| compound | system | method | remark | result |
|---|---|---|---|---|
| bare NiSi (010) substrate (Pnma axes, b < a, c) | surface Ni atom (bonded to 4 Si, and to C of the adsorbate; 0.1 Å above the adsorbate-free surface's top heavy atom) beside intact adsorbed CpH, adsorption density 0.89 nm⁻² | r2SCAN ΔSCF on r2SCAN+rVV10 geometries | its lab check passed, but had no case like this; the thin slab distorts; the surface is metastable, as it has a lower form | core-level Ni 2p3/2 binding-energy shift (relative to the substrate's own line) -0.82 eV; initial-state part of the Ni 2p3/2 shift (relative to the substrate's own line) -0.81 eV; final-state (screening) part of the Ni 2p3/2 shift (relative to the substrate's own line) -0.01 eV |
| bare Ni(111) | surface Ni atom (bonded to 9 Ni, and to N of the adsorbate; 0.1 Å above the adsorbate-free surface's top heavy atom; one of 2 alike) beside the adsorbed product of the step N2H4 → NHNH2* + H* (N2H4 dissociates at a bond to H), coverage 1.20 per nm² | RPBE ΔSCF on r2SCAN+rVV10 geometries | the product may have lower forms; about the mean of a spin-split line | core-level Ni 2p3/2 binding-energy shift (relative to the substrate's own line) -0.03 eV |